Simulation summary

Compound; Space group; Functional; J_1 (RPA, AFM positive) [meV]
cubic RbPdF₃; Pm3̄m; RPA; 48.13